Calculated properties

crystal; symmetry; case; theory; volume [Å³ per atom]
InAlAs2; R3m; -; r²SCAN+rVV10; 25.3
TiV3O7; P1; random alloy; r²SCAN+U; 10.3
BaZr0.75Nb0.25O3; Pm-3m; random alloy; r²SCAN; 14.6
IrNb9S20; P-1; -; r²SCAN+rVV10; 19.6
BiNi2Te2; R-3m; -; r²SCAN+rVV10; 21.9
Ti2Al0.5In0.5C; P63/mmc; random alloy; r²SCAN; 14.4
Mn3Ag0.5Cu0.5N; Pm-3m; random alloy; r²SCAN; 12.6
YAl0.875Ti0.125O3; Pnma; random alloy; r²SCAN+U; 10.4